crystal; symmetry; system; functional; remark; surface energy [J/m2]
La6Ru2Zn; C2/m; (010) slab, 5.2 Å thick film; r²SCAN; -; 0.57
CeOBiS2; P4/nmm; (100) slab, 8.1 Å thick film; GGA-PBEsol; -; 0.59
Zr2RhNi6; C2/m; (001) slab, 18.0 Å thick film; SevenNet-l3i5 (machine-learned potential); -; 1.61
MnFe2Ge; Fm-3m; (110) surface, 7.9 Å film; HSE; doubtful: it includes the strain energy of another functional's geometry; 0.76
Sr2Sn2Bi; Cmmm; (110) slab, 4.4 Å thick film; vdW-DF; doubtful: it includes the strain energy of another functional's geometry; 0.58
NaMnCl3; R-3; (0001) slab, 12.3 Å thick film; r²SCAN; -; 0.13
Sc2CuGe2; C2/m; (010) surface, 8.1 Å film; rev-vdW-DF2; doubtful: it includes the strain energy of another functional's geometry; 1.71
Zr2CuSi4; Cmcm; (001) slab, 7.3 Å thick film; HSE; doubtful: it includes the strain energy of another functional's geometry; 1.90
B3NPAs; Cm; (010) slab, 7.4 Å thick film; GGA-PBEsol; -; 0.10
MgZrO3; R-3; (0001) slab, 9.4 Å thick film; rigid-ion Morse (force field); -; 1.52
AgCuZn2; I-4m2; (100) slab, 3.7 Å thick film; LDA; doubtful: it includes the strain energy of another functional's geometry; 1.44
Ta5Pd; P4/mmm; (101) slab, 12.4 Å thick film; r2SCAN+rVV10; -; 2.99